Calculated properties

compound; space group; system; theory; remark; result
W3Rh5; Amm2; at 1.5 GPa; optB88-vdW; -; average DOS within approximately ±0.2 eV of the Fermi level 0.795 states/eV per atom
ordered ZnS0.5Se0.5; R3m, rhombohedral; -; Stillinger-Weber (force field); -; V/N 21 Å^3/atom
Mg2ZnCdPt2O8; Imm2, orthorhombic; +0.5% uniaxial strain along [010]; DFT (PBEsol); -; computed Eg^dir 0.947 eV
HfPdGa2; P4/mmm, tetragonal; -; N12; -; ΔHf -0.6 eV atom⁻¹
ordered Sn0.9Si0.1; R3m, rhombohedral; +3% biaxial strain in the (0001) plane, other dimensions held; DFT (r2SCAN); -; "average DOS within approximately ±0.2 eV of the Fermi level 0.059 states/eV per atom; elastic strain energy 19.76 meV per atom; average in-plane stress (tensile positive) 2.913 GPa"
SnZnTe2; R3m; -; PBEsol on HSE06 bands + spin-orbit coupling; -; "300 K electron mobility averaged over x, y and z 181.8 cm² V⁻¹ s⁻¹; μn (⊥ c, T = 300 K) 195.9 cm² V⁻¹ s⁻¹; μe,∥c (300 K) 153.5 cm² V⁻¹ s⁻¹; hole mobility at room temperature averaged over x, y and z 601.1 cm² V⁻¹ s⁻¹; basal-plane hole mobility at room temperature 412.6 cm² V⁻¹ s⁻¹; c-axis hole mobility at room temperature 978.2 cm² V⁻¹ s⁻¹"
Ga4NAs2Sb; I-4, tetragonal; -; DFT (LDA); without LO-TO splitting; top zone-centre optical mode 521 1/cm
TiNiIrAl; F-43m, cubic; at 8 GPa; SCAN; -; V/N 13 Å^3/atom
GdScO2; R-3m; at 4 GPa; DFT (PBEsol); -; "unit-cell parameter a 3.549 Å; length of lattice vector c 18.07 Å; D_calc 5.920 g/cm3; average distance from each atom to its closest neighbor 2.055 Å; smallest first-neighbour distance of gadolinium 2.296 Å; longest Gd bond length in the first coordination shell 2.296 Å"
YZrZn4; F-43m, cubic; -; AM05; -; V/N 17 Å^3/atom
BaCe2Se3; P-3m1, trigonal; -; DFT (PBEsol); -; lowest optical-branch frequency at the BZ center (negative for an imaginary mode) 78.72 1/cm
Pb2HgSeTe2; P1, triclinic; -; MACE-MPA-0 (machine-learned potential); -; V/N 33 Å^3/atom
SnGeSi4; Imm2, orthorhombic; at 1 GPa; hybrid DFT (HSE06); -; computed Eg^dir 0.875 eV
BaMgB2O5; C2, monoclinic; +0.5% biaxial strain in the (100) plane; hybrid DFT (HSE06); -; "longest Ba bond length in the first coordination shell 3.099 Å; (100) out-of-plane strain -0.376 %"
magnesium indium selenide (MgIn2Se4); I-42m, tetragonal; +1.6% biaxial strain in the (110) plane; DFT (r2SCAN); -; lowest optical-branch frequency at the BZ center (negative for an imaginary mode) 64.81 1/cm
AgCu3Al2; Cmmm, orthorhombic; -; DFT (r2SCAN); -; lowest optical-branch frequency at the BZ center (negative for an imaginary mode) 96.84 1/cm